Formula; Symmetry; Case; Theory; Result
ordered Rb1.5KLi0.5Bi; #166; -; PET-OMat-S+D3(BJ) (machine-learned potential); "elastic tensor component C44 3.38 GPa; νH 0.287"
In5ScTi4; #123; -; PET-OMat-S (machine-learned potential); "elastic tensor component C44 71.03 GPa; νH 0.266; vL (polycrystal) 4.669 km s⁻¹; shear sound speed (polycrystalline) 2.638 km s⁻¹; elastic-constant Debye temperature TD 322.7 K"
SrCo6As2; P4/mmm; -; PET-OMat-S (machine-learned potential); "elastic tensor component C44 47.74 GPa; νH 0.343; vL (polycrystal) 4.241 km s⁻¹; shear sound speed (polycrystalline) 2.072 km s⁻¹; elastic-constant Debye temperature TD 281.1 K"
Co4Cu3; #139; keeping the Co4Pt3 lattice; EAM (force field); "elastic tensor component C44 54.31 GPa; νH 0.366; vL (polycrystal) 4.169 km s⁻¹; shear sound speed (polycrystalline) 1.919 km s⁻¹; elastic-constant Debye temperature TD 276.6 K"